{"compound": "amorphous mixed oxide of indium, gallium and zinc in the atomic proportions 5:1:6", "system": "O atom (bonded to 2 In and 2 Zn; 2.83 Å from the defect) at interstitial H (charge -1; as H on metal; nearest metals Zn at 1.7 Å, Zn at 1.8 Å, Zn at 2.9 Å, Zn at 2.9 Å and In at 3.1 Å)", "method": "HSE06 on r2SCAN geometries", "remark": "such values missed their lab check; a learned potential made the glass; usually not the lowest form at this charge", "¹⁷O quadrupolar coupling constant C_Q [MHz]": -3.91}
{"compound": "amorphous gallium zinc oxide with an atomic Ga:Zn ratio of 5:1", "system": "O atom (bonded to 3 Ga; 3.41 Å from the defect) at an O vacancy (charge 0; the missing O was bonded to 2 Ga and 1 Zn; nearest metals Ga at 1.6 Å, Ga at 1.6 Å, Zn at 2.3 Å, Ga at 2.9 Å and Ga at 3.2 Å)", "method": "LAK on r2SCAN geometries", "remark": "such values missed their lab check; a learned potential made the glass", "¹⁷O quadrupolar coupling constant C_Q [MHz]": 4.17}
{"compound": "amorphous indium zinc oxide with an atomic In:Zn ratio of 5:1", "system": "O atom (bonded to 3 In; 3.46 Å from the defect) at an O vacancy holding one H (charge -1; as H on metal; the missing O was bonded to 3 In; nearest metals In at 1.7 Å, In at 1.9 Å, In at 2.3 Å, Zn at 3.0 Å and In at 3.8 Å)", "method": "r²SCAN", "remark": "such values missed their lab check; a learned potential made the glass; it may ionize in a larger cell; metals trap two of the electrons, and in HSE06 such forms are almost never as stable as charge +1", "¹⁷O quadrupolar coupling constant C_Q [MHz]": 5.22, "η (EFG)": 0.28}
{"compound": "amorphous mixed oxide of indium, gallium and zinc in the atomic proportions 2:1:1", "system": "O atom (bonded to 2 In, 1 Ga and 1 Zn; to 1 In, 1 Ga and 1 Zn without the defect; 2.86 Å from the defect) at an O vacancy with one H 2.6 Å away (charge -1; as H on metal; the missing O was bonded to 1 In, 1 Ga and 2 Zn; the metals nearest to the vacant site are Ga at 1.6 Å, In at 1.7 Å, Zn at 2.2 Å, Zn at 2.3 Å and Zn at 3.6 Å)", "method": "r²SCAN", "remark": "such values missed their lab check; a learned potential made the glass; metals trap two of the electrons, and in HSE06 such forms are almost never as stable as charge +1", "¹⁷O quadrupolar coupling constant C_Q [MHz]": 3.55, "η (EFG)": 0.06}
{"compound": "amorphous In2O3", "system": "O atom (bonded to 4 In at 2.10 to 2.34 Å) (the lower in coupling of 2 such), defect-free, quenched sample 6", "method": "r²SCAN", "remark": "such values missed their lab check; a learned potential made the glass", "¹⁷O quadrupolar coupling constant C_Q [MHz]": -1.54, "η (EFG)": 0.39}
{"compound": "amorphous mixed oxide of indium, gallium and zinc in the atomic proportions 1:2:1", "system": "O atom (bonded to 3 Ga at 1.82 to 2.08 Å), defect-free, quenched sample 6", "method": "r²SCAN", "remark": "such values missed their lab check; a learned potential made the glass", "¹⁷O quadrupolar coupling constant C_Q [MHz]": 5.16, "η (EFG)": 0.71}
{"compound": "amorphous indium zinc oxide with an atomic In:Zn ratio of 2:1", "system": "O atom (bonded to 4 In; 3.15 Å from the defect) at an O vacancy holding two H (charge +2; as one H on metal and a hydroxyl; the missing O was bonded to 1 In and 2 Zn; nearest metals Zn at 1.7 Å, In at 2.1 Å, Zn at 2.5 Å, In at 3.4 Å and In at 3.5 Å)", "method": "LAK on r2SCAN geometries", "remark": "such values missed their lab check; a learned potential made the glass", "¹⁷O quadrupolar coupling constant C_Q [MHz]": -2.38}
{"compound": "amorphous In-Ga-Zn oxide (In:Ga:Zn = 1:3:6)", "system": "O atom (of a hydroxyl; neighbours Zn at 2.02 Å (which has 4 O), Zn at 2.08 Å (4 O), In at 2.46 Å (5 O); H at 0.989 Å; 0.99 Å from the defect) at interstitial H (charge +1; as a hydroxyl; nearest metals Zn at 2.2 Å, Zn at 2.4 Å, Ga at 2.4 Å, In at 2.7 Å and Zn at 2.8 Å)", "method": "LAK on r2SCAN geometries", "remark": "such values missed their lab check; a learned potential made the glass", "¹⁷O quadrupolar coupling constant C_Q [MHz]": -4.19, "η (EFG)": 0.53}
{"compound": "amorphous mixed oxide of indium, gallium and zinc in the atomic proportions 5:1:3", "system": "O atom (bonded to 2 In, 1 Ga and 1 Zn; 2.95 Å from the defect) at an O vacancy holding two H (charge +2; as one H on metal and a hydroxyl; the missing O was bonded to 2 In, 1 Ga and 1 Zn; nearest metals In at 2.2 Å, Zn at 2.2 Å, In at 2.3 Å, Ga at 2.3 Å and In at 3.4 Å)", "method": "HSE06 on r2SCAN geometries", "remark": "such values missed their lab check; a learned potential made the glass", "¹⁷O quadrupolar coupling constant C_Q [MHz]": -2.27}
{"compound": "amorphous In-Ga oxide (In:Ga = 1:2)", "system": "O atom (bonded to 1 In and 2 Ga; 3.36 Å from the defect) at an O vacancy holding one H (charge -1; as H on metal; the missing O was bonded to 1 In and 2 Ga; nearest metals Ga at 1.6 Å, In at 1.7 Å, Ga at 2.1 Å, Ga at 3.2 Å and Ga at 3.8 Å)", "method": "LAK on r2SCAN geometries", "remark": "such values missed their lab check; a learned potential made the glass; metals trap two of the electrons, and in HSE06 such forms are almost never as stable as charge +1", "¹⁷O quadrupolar coupling constant C_Q [MHz]": 4.44}
{"compound": "amorphous In-Ga-Zn oxide (In:Ga:Zn = 2:3:1)", "system": "O atom (bonded to 3 Ga; to 1 In and 3 Ga without the defect; 3.48 Å from the defect) at an O vacancy holding one H (charge +1; as H on metal; the missing O was bonded to 1 In, 2 Ga and 1 Zn; nearest metals Ga at 2.0 Å, Zn at 2.1 Å, In at 2.3 Å, Ga at 2.4 Å and Ga at 3.4 Å)", "method": "LAK on r2SCAN geometries", "remark": "such values missed their lab check; a learned potential made the glass; includes a lasting rearrangement of the glass", "¹⁷O quadrupolar coupling constant C_Q [MHz]": 3.70}
{"compound": "amorphous mixed oxide of indium, gallium and zinc in the atomic proportions 3:2:1", "system": "O atom (bonded to 3 In; 3.93 Å from the defect) at an O vacancy with one H 2.0 Å away (charge -1; as H on metal; the missing O was bonded to 3 In and 1 Ga; the metals nearest to the vacant site are Ga at 1.8 Å, In at 1.8 Å, In at 2.2 Å, In at 2.4 Å and Ga at 3.8 Å)", "method": "r²SCAN", "remark": "such values missed their lab check; a learned potential made the glass; it may ionize in a larger cell; metals trap two of the electrons, and in HSE06 such forms are almost never as stable as charge +1", "¹⁷O quadrupolar coupling constant C_Q [MHz]": 5.22, "η (EFG)": 0.48}
{"compound": "amorphous In-Ga-Zn oxide (In:Ga:Zn = 1:1:2)", "system": "O atom (bonded to 1 In and 2 Zn; 2.78 Å from the defect) at an O vacancy holding one H (charge -1; as H on metal; the missing O was bonded to 2 Ga and 1 Zn; nearest metals Ga at 1.5 Å, Ga at 1.7 Å, Zn at 2.1 Å, Zn at 3.2 Å and Zn at 3.4 Å)", "method": "r²SCAN", "remark": "such values missed their lab check; a learned potential made the glass; metals trap two of the electrons, and in HSE06 such forms are almost never as stable as charge +1", "¹⁷O quadrupolar coupling constant C_Q [MHz]": 3.86, "η (EFG)": 0.49}
{"compound": "amorphous In-Ga oxide (In:Ga = 2:1)", "system": "O atom (bonded to 2 In and 1 Ga; 3.25 Å from the defect) at an O vacancy (charge +2; the missing O was bonded to 3 In; nearest metals In at 2.3 Å, In at 2.6 Å, Ga at 2.9 Å, In at 3.3 Å and Ga at 3.4 Å)", "method": "r²SCAN", "remark": "such values missed their lab check; a learned potential made the glass; the sign means little, as η is near 1", "¹⁷O quadrupolar coupling constant C_Q [MHz]": -5.11, "η (EFG)": 0.99}
{"compound": "amorphous indium zinc oxide with an atomic In:Zn ratio of 1:5", "system": "O atom (bonded to 1 In and 3 Zn; 2.85 Å from the defect) at an O vacancy holding two H (charge 0; as two H on metals; the missing O was bonded to 4 Zn; nearest metals Zn at 1.7 Å, Zn at 2.0 Å, Zn at 2.1 Å, Zn at 2.6 Å and In at 3.1 Å)", "method": "r²SCAN", "remark": "such values missed their lab check; a learned potential made the glass", "¹⁷O quadrupolar coupling constant C_Q [MHz]": 1.95, "η (EFG)": 0.33}
{"compound": "amorphous indium zinc oxide with an atomic In:Zn ratio of 1:1", "system": "O atom (bonded to 3 In and 1 Zn at 2.03 to 2.54 Å), defect-free, quenched sample 5", "method": "HSE06 on r2SCAN geometries", "remark": "such values missed their lab check; a learned potential made the glass", "¹⁷O quadrupolar coupling constant C_Q [MHz]": 3.08}